Computed values

1. RhPdInSn (F-43m): r²SCAN shortest Pd–In distance 2.82 Å, shortest Rh–In distance 2.82 Å, shortest Rh–Sn distance 2.82 Å
2. CsK2AlAs2 (Ibam): r²SCAN+rVV10 shortest Al–As distance 2.54 Å, shortest K–As distance 3.25 Å, distance between nearest cesium atoms 3.40 Å
3. Ca$_2$Cu$_3$Ge$_4$Ni (P-4m2, tetragonal): r²SCAN shortest Cu–Ge distance 2.40 Å, shortest Ni–Ge distance 2.40 Å, shortest Ca–Cu distance 3.15 Å
4. AuBa$_2$Si$_3$ (Fmmm, orthorhombic): r²SCAN distance between nearest silicon atoms 2.39 Å, shortest Au–Si distance 2.51 Å, shortest Ba–Si distance 3.44 Å, shortest Ba–Au distance 3.52 Å
5. Mn₆CN₂ (P3̄1m, No. 162): r²SCAN shortest Mn–C distance 2.02 Å, shortest Mn–N distance 2.02 Å
6. Mo2Cr4Zn3C3 (C2/c): r²SCAN shortest Cr–C distance 1.96 Å, shortest Mo–C distance 2.10 Å, distance between nearest zinc atoms 2.58 Å
7. Cs$_4$Mo$_3$O$_{20}$U$_3$ (P1, triclinic): r²SCAN shortest Mo–O distance 1.72 Å, shortest U–O distance 1.81 Å, shortest Cs–O distance 3.04 Å
8. AlTi$_3$W (C2/m, monoclinic): r²SCAN distance between nearest tungsten atoms 2.64 Å, shortest Ti–W distance 2.69 Å, distance between nearest aluminum atoms 2.70 Å